{"compound": "gas-phase reaction Ge(dmp)2 → Ge(dmp) + dmp", "system": "dmp: 3-dimethylaminopropyl", "method": "ωB97M(2)//PBE0-D3(BJ)", "remark": "not checked against measurements", "bond-breaking enthalpy at 298 K [kJ/mol]": 286.4}
{"compound": "gas-phase reaction InH3(NH2Me) → InH3 + MeNH2", "method": "ωB97M(2)//PBE0-D3(BJ)", "remark": "this method missed its lab check", "bond-breaking enthalpy at 298 K [kJ/mol]": 85.9}